{"formula": "InGaZnO4", "sg": "P2/m", "case": "substitutional Mn impurity at the Ga site, Ga and Zn ordered in rows, charge 0, spin 2, about Cs symmetry, nucleus: Ga with 5 O at 1.90 to 2.08 Å, 3.03 Å from the atom with the most spin", "xc": "HSE", "remark": "the isotropic part lacks core polarization", "⁶⁹Ga principal hyperfine coupling constant (smallest in magnitude) [MHz]": 14.6, "gallium-69 hyperfine parameter along the principal axis of second-strongest coupling [MHz]": 14.7, "largest-magnitude principal value of the ⁶⁹Ga hyperfine tensor [MHz]": 17.6}
{"formula": "wurtzite GaN", "sg": "P63mc", "case": "pair made of a Ga vacancy and a N vacancy, charge +3, spin 3/2, about Cs symmetry, nucleus: Ga with 4 N at 1.93 to 1.94 Å, 1.94 Å from the atom with the most spin, mean of 2 alike, the higher in isotropic coupling's size of 2 such", "xc": "HSE", "remark": "a state with opposed spins is lower; the ground state is unsure; the isotropic part lacks core polarization", "⁶⁹Ga principal hyperfine coupling constant (smallest in magnitude) [MHz]": -34.6, "gallium-69 hyperfine parameter along the principal axis of second-strongest coupling [MHz]": -35.1, "largest-magnitude principal value of the ⁶⁹Ga hyperfine tensor [MHz]": -35.9}
{"formula": "β-Ga2O3", "case": "substitutional C impurity at the O site, charge +3, spin 1/2, on the O site with 3 Ga at a mean 1.91 Å, about C1 symmetry, nucleus: Ga with 5 O at 1.90 to 2.01 Å, 3.41 Å from the atom with the most spin", "xc": "HSE", "remark": "this charge is never the stable one; the isotropic part lacks core polarization", "⁶⁹Ga principal hyperfine coupling constant (smallest in magnitude) [MHz]": 15.3, "gallium-69 hyperfine parameter along the principal axis of second-strongest coupling [MHz]": 15.6, "largest-magnitude principal value of the ⁶⁹Ga hyperfine tensor [MHz]": 20.4}